Simulation summary

## clean Ru(0001) vs. methylated amorphous SiO$_{2}$ as a proxy for SiOCH, with Si-CH$_{3}$ and OH densities of 2.8 and 1.4 nm⁻², initial uptake of bis(ethylcyclopentadienyl)ruthenium after the inhibitor thiophene (100 Pa; a layer with a one-molecule gap in each cell wherever it stays), under 10 Pa of precursor
transition-state theory on rev-vdW-DF2//r2SCAN+rVV10 (no better than guessing on published processes) results
remark: this method missed its lab check on sticking probabilities; first steps on ideal surfaces, not a film's selectivity; one patch of a glass that a learned potential made; the limits are for a further step that takes 1 s or no time; the slab may have a lower form; this approach missed its lab check on selectivity; uptake on Ru(0001) may be too high; uptake on SiOCH may be too high
lower bound on the base-10 logarithm of the uptake rate on Ru(0001) relative to SiOCH at 150 °C: 18.3
upper limit of the log10 uptake-rate ratio Ru(0001)/SiOCH at 150 °C: 21.3

## low-density a-InGaZnO$_{4}$ model with ρ = 5.24 g·cm⁻³, O atom (neighbours Zn at 1.92 Å (which has 4 O), Ga at 1.92 Å (4 O), Ga at 1.94 Å (4 O), Zn at 2.40 Å (4 O); 2.75 Å from the defect) at an O vacancy holding one H (charge +1; as H on metal; the missing O was bonded to 2 In and 2 Zn; nearest metals In at 2.0 Å, Zn at 2.2 Å, In at 2.2 Å, Zn at 2.3 Å and Ga at 3.4 Å)
r²SCAN results
remark: not checked against measurements; a learned potential made the glass; without the cell's charged background, about 0.2 eV higher per unit of positive charge; with the core hole its sign may differ
initial-state O 1s core-level shift (CLS) from the mean O binding energy in the defect-free film: 0.76 eV
defect-induced initial-state shift in the O 1s binding energy of the same atom: 0.64 eV